HSE06 gives Va(Y)–Hf(Y) in C-type yttrium oxide (charge -1, spin 1/2, on the Y site with 6 O at a mean 2.28 Å and the Y site with 6 O at a mean 2.28 Å, about C1 symmetry, nucleus: Y with 6 O at 2.11 to 2.40 Å, 2.4 Å from the atom with the most spin) (remark: this charge is never the stable one; the isotropic part lacks core polarization) an isotropic HFCC of ⁸⁹Y of 5.27 MHz and an Y-89 axial HFCC b (A∥ = a_iso + 2b) of -0.68 MHz.